Computed values

Compound, System, Functional, "d(N_ads–Ru_surf), shortest [Å]"
single N atom bound to the Ru(0001) slab already carrying 1.9 C2H5C5H4 fragments per nm², 1.59 nm² surface supercell, rev-vdW-DF2, 1.92